Computed values

triclinic Y<sub>4</sub>PdO<sub>7</sub> (No. 2) by r2SCAN meta-GGA => calculated least direct gap 1.57 eV
orthorhombic SrSn<sub>3</sub>Se<sub>4</sub> (No. 65) by r2SCAN+rVV10 => elastic constant (C11) 92.7 GPa, elastic constant (C12) 13.4 GPa, elastic constant (C13) 54.6 GPa, elastic constant (C22) 133 GPa, elastic constant (C23) 13.0 GPa, elastic constant (C33) 90.2 GPa